reaction MoH2(EtCp)2* → MoH(EtCp)2* + H* on Mo(110); r²SCAN+rVV10//rev-vdW-DF2 (remark: the same calculation in rev-vdW-DF2 missed its lab check; an adsorbate's ring lies on the surface, and has nearly left its metal; it probably has a faster way to split); forward activation barrier from the adsorbed reactant: 0.18 eV